compound  case  functional  remark  initial-state contribution to the In 1s binding energy shift from the average over In atoms in the defect-free film [eV]  In 1s binding energy shift in the initial-state approximation, relative to the same atom without the defect [eV]
amorphous ternary oxide containing indium and zinc in a mole ratio of 5 to 1  In atom (bonded to 6 O; 3.54 Å from the defect) at an O vacancy (charge +2; the missing O was bonded to 4 In; nearest metals In at 2.1 Å, In at 2.2 Å, In at 2.3 Å, In at 2.3 Å and In at 3.4 Å)  r2SCAN meta-GGA  not checked against measurements; a learned potential made the glass; includes a lasting rearrangement of the glass; without the cell's charged background, about 0.2 eV higher per unit of positive charge; with the core hole its sign may differ  0.19  -0.16